Simulation summary

PBEsol on HSE06 geometries run on 4H-SiC, H_i-Al_Si, 4H polytype, charge -1, spin 1/2, on the quasi-cubic site of Si, about Cs symmetry, nucleus: H with 3 Si at 1.94 to 2.02 Å and 3 C at 2.06 to 2.12 Å, part of the defect and with the most spin (remark: this charge is never the stable one) finished: isotropic ¹H hyperfine coupling a = 866 MHz, axial ¹H hyperfine coupling b (A∥ = a + 2b) = 0.60 MHz, net spin on the atom (in its Voronoi cell) = 0.417 electrons